Crystal, Case, Theory, Remark, Ground-state QTAIM charge of Al [e], "Bader atomic charge q(Al) in the core-hole final state, hole charge counted [e]"
bare AlN(10-10), "surface Al atom (bonded to 3 N, and to N of the adsorbate; level with the adsorbate-free surface's top heavy atom; one of 2 alike) beside reacted HfCp(NMe2)3 (split into C9H17HfN2 (on Al and N) and C2H6N (on Al)), coverage 0.59 per nm²", r²SCAN on r²SCAN+rVV10 geometries, other products may be lower, 2.39, 2.65